According to r2SCAN, RhFeSr3O6 in R-3c, rhombohedral (remark: the magnetic order is undecided) has a total magnetic moment per atom of 0.5 μ_B/atom.
According to PBEsol, Sm2Ti2O7 in Fd-3m (remark: 4f moments left out) has a total magnetic moment per atom of 0.0 μ_B/atom.
According to r2SCANh, Ag4K2S3 in C2/m, monoclinic has a total magnetic moment per atom of 0.0 μ_B/atom.
At the HSEsol level, Sn24Pb7BTe32 in R3m, rhombohedral shows a total magnetic moment per atom of 0.0 μ_B/atom.